Calculated properties

HISS gives a (010) slab of Rb2CuTaSe4 (Fddd, orthorhombic) (slab thickness = 13.8 Å) (remark: doubtful: it includes the strain energy of another functional's geometry) a surface energy of 0.20 J/m².
r²SCAN+rVV10 predicts that the point defect Fe_Co (next to 6 Co, 3 Cu and 5 Ti) in Ti3Co4Cu (R-3m, rhombohedral) (sublattice concentration 1/16) (remark: doubtful: the cells may be in different spin or electronic states, so their differences needn't come from the stated change) has a substitution energy of 0.39 eV.
N12 predicts that the point defect Cd_Zn (next to 12 Ni, 1 Zn and 3 Zr) in ZrNi8Zn3 (P3m1, trigonal) (sublattice concentration 1/9) (remark: doubtful: it includes the strain energy of another functional's geometry) has a substitution energy of 0.31 eV.
HSE06 predicts that a (010) film of WPt3Ni (about 14 Å thick (on the ordered crystal's own axes), with Au for the outermost Pt) has a density of states within about 0.2 eV of the Fermi level of 0.560 states/eV per atom.
r2SCAN predicts that a thin (100)-oriented layer of MgZrSb (~11 Å thick, indexed on the ordered crystal's axes, outermost Mg replaced by Zn) has a density of states within about 0.2 eV of the Fermi level of 0.346 states/eV per atom.
r²SCAN+SOC predicts that the point defect Au_In⁰ in Au3In4 (I-43d, cubic) (supercell of 28 atoms, under gold-rich conditions) has a formation energy of 0.01 eV.
LDA predicts that the point defect Mg_Bi (3-fold site) in pilsenite (Bi4Te3) (sublattice concentration 1/16) (remark: doubtful: it includes the strain energy of another functional's geometry) has a substitution energy of 0.24 eV.
mBEEF predicts that a (100) slab of In5PAs4 (Imm2, orthorhombic) (slab thickness = 8.5 Å) (remark: doubtful: it includes the strain energy of another functional's geometry) has a surface energy of 0.53 J/m².
r²SCAN+D3(BJ) gives Te substituting for Br in K2PtBr4 (P4/mmm) (1 in 16) (remark: doubtful: the result may have an error that comes from the set-up or the analysis) a largest spin moment on one atom of 0.332 μB.
MACE-MPA-0 (machine-learned potential) gives Mg3Au2Ag2 (R-3m, rhombohedral) (remark: without LO-TO splitting) a highest zone-center phonon frequency of 234 cm⁻¹.
PET-OMAD-S (machine-learned potential) predicts that V5Al3 (I4/mmm, tetragonal) has a volume of 13.7 Å³ per atom.
BLYP predicts that Mg2Ir3Zn3 (Amm2, orthorhombic) has a density of states within about 0.4 eV of the Fermi level of 0.522 states/eV per atom.
BEEF-vdW predicts that YbCeSe3 (Cmcm, orthorhombic) (remark: doubtful: it includes the strain energy of another functional's geometry) has a formation energy of -1.72 eV per atom.
rev-vdW-DF2 predicts that CaMg2Ir (Cmcm, orthorhombic) has a calculated band gap of 0.00 eV.
r2SCAN predicts that the point defect V_Ga⁰ (next to 3 Ag and 9 Ga) in AgGa3Al (P6_3mc, hexagonal) (40 atoms per supercell) has a density of states within about 0.4 eV of the Fermi level of 0.331 states/eV per atom.
HISS predicts that UPdSn (P6_3/mmc, hexagonal) has a calculated band gap of 0.00 eV. Measurements on it find a band gap of 0 eV (CaIn2 type, a metal, no gap).
r2SCAN gives the point defect Pb_In in BaInSnH (P3m1, trigonal) (sublattice concentration 1/9) a lattice constant a of 4.804 Å, a lattice constant c of 5.437 Å, a mean distance from the doped site to its nearest neighbour of 2.056 Å and a change in volume per atom of 1.027 %.
r²SCAN+rVV10 predicts that TiNi12Sb3 (P4/mmm) has a formation energy of -0.20 eV per atom.
PBEsol predicts that Ni4Cu (I4/m, tetragonal) has a net magnetic moment of 0.42 μB per atom.
LAK gives In substituting for Sn (next to 3 Pd and 3 Rh) in La2Rh3PdSn2 (P3m1) (1 in 8) a density of states within about 0.4 eV of the Fermi level of 0.547 states/eV per atom.
HSE06+D3(BJ) gives SbTe (P-3m1, trigonal) a calculated gap between filled and empty levels of 0.038 eV.
r2SCAN predicts that the point defect Cd_In (next to 2 P and 2 Sb) in In2Ga3P2Sb3 (Cm, monoclinic) (sublattice concentration 1/6) has a lattice constant a of 14.11 Å, a lattice constant b of 4.209 Å, a lattice constant c of 10.42 Å, a mean distance from the doped site to its 4 nearest neighbours of 2.680 Å and a change in volume per atom of -0.476 %.
LDA gives a (100) slab of MgY2Cu2 (P4/mbm, tetragonal) (slab thickness = 7.6 Å) (remark: doubtful: it includes the strain energy of another functional's geometry) a surface energy of 1.58 J/m².
LDA gives a (11-20) slab of Ta4Al2CN (P-3m1, trigonal) (slab thickness = 4.5 Å) (remark: doubtful: it includes the strain energy of another functional's geometry) a surface energy of 2.91 J/m².
r2SCAN gives the point defect V_Pt⁰ (site 1 of 3) in PtSe (P4_2/m, tetragonal) (32 atoms per supercell) a mean outward shift of the defect site's first shell of neighbours of -0.070 Å and a largest shift of a host atom of 0.072 Å.
r2SCAN predicts that a (110) slab of Zr3Ti2N5 (I4/mmm, tetragonal) (slab thickness = 8.9 Å) has a work function of 2.06 eV.
PET-MAD-S 1.6 (machine-learned potential) predicts that a (11-20) slab of Mg2B (P-3m1, trigonal) (slab thickness = 6.3 Å) has a surface energy of 1.20 J/m².
LDA predicts that the point defect V_S⁰ (site 4 of 6) in Mo2SnS6 (P3m1, trigonal) (pure-element reservoirs, 36-atom supercell) (remark: doubtful: it includes the strain energy of another functional's geometry) has a formation energy of 3.77 eV.
LDA gives a two-dimensional structure of InSiTe3 an electron affinity of 4.70 eV.
LDA predicts that a thin (11-20)-oriented layer of In4NP3 (thickness ≈ 10 Å, Sb substituted for the outermost P) has an ionization potential of 4.98 eV.
HSE06 predicts that V9Te2Se6 (P1, triclinic) (remark: doubtful: it includes the strain energy of another functional's geometry) has an energy of mixing from V9Se8 and V9Te8 in the P1 structure of 29.66 meV/atom.
HSE06 predicts that the point defect Ga_Cd (site 3 of 3) in Cd3HgSeTe3 (P1, triclinic) (sublattice concentration 1/12) has a calculated widest gap near the Fermi level of 0.707 eV and a calculated gap between filled and empty levels of 0.000 eV.